DFT results

We ran r²SCAN+D3(BJ) on a (010)-oriented AgIn5 surface (#65) (19.6 Å thin film) (remark: doubtful) and found that its D(E) averaged from about 0.2 eV below to about 0.2 eV above EF is 0.357 states/eV per atom. When Sr substituting for La in Ca3LaPd4 (P4/mmm) (1 in 4) is calculated with r2SCAN, the lattice parameter a is 3.571 Å, the c-axis lattice parameter is 14.04 Å, the average nearest-neighbor distance at the 8-coordinate dopant site is 3.212 Å and the relative change in volume per atom is -0.076 %.